Formula; Space group; System; Method; Remark; Result
Sn2Sb2Se2Te3; Cm; -; LDA; -; calculated bandgap 0.00 eV
TiNbSi4; F222; -; r2SCAN; -; electronic density of states near the Fermi level (within about 0.4 eV) 0.263 states/eV per atom
half-Heusler TaFeSb; F-43m; (110) surface, 10.4-Å-thick slab; PBEsol; -; workfunction 4.26 eV
In2BiTe3; -; thin film exposing the (10-10) face, ~8 Å thick ({211} of the parent cubic lattice), outermost In replaced by Y; MS2; -; electronic density of states near the Fermi level (within about 0.2 eV) 0.335 states/eV per atom
ZnGeN2; R3m; Si(N) (next to 1 Ge and 3 Zn), biaxially strained by -0.8% in the ordered crystal's own (0001) plane, 1 out of 14; PBE+D3; doubtful: the moment doesn't fit the electron count, so bands are partly filled on this k-mesh; "total spin magnetic moment of the cell 1.156 μ_B; maximum site-projected spin moment 0.391 μ_B"
ZrHfS2Se2; P-3m1; neutral H(i), supercell of 24 atoms; PBEsol; doubtful: the moment doesn't fit the electron count, so bands are partly filled on this k-mesh; "total spin magnetic moment of the cell 0.519 μ_B; maximum site-projected spin moment 0.145 μ_B"
LaCo2B2; I4/mmm; (100) surface, 7.1-Å-thick slab; PBEsol; -; electronic density of states near the Fermi level (within about 0.2 eV) 0.736 states/eV per atom
Si2CGe; P3m1; (11-20) surface, 8.5 Å film; PBE; doubtful; electronic density of states near the Fermi level (within about 0.2 eV) 0.165 states/eV per atom
ScAu3; P63/mmc; neutral Au(Sc), supercell of 24 atoms; r2SCAN; -; "mean radial displacement of the defect's first coordination shell (positive outward) 0.017 angstrom; largest atomic shift in the host crystal 0.062 angstrom"
CoPtGeSi; Pmc21; -; r2SCAN+rVV10; doubtful: it includes the strain energy of another functional's geometry; enthalpy of formation -0.45 eV per atom
Sn2Ge3Si7; P3m1; P(Si) (site 6 of 7), x_P = 4.76%; PBEsol; -; electronic density of states near the Fermi level (within about 0.4 eV) 0.169 states/eV per atom
Ta3Al5; P4/mmm; Si(Al) (next to 8 Al and 4 Ta), x_Si = 20%; PBEsol; -; electronic density of states near the Fermi level (within about 0.4 eV) 0.500 states/eV per atom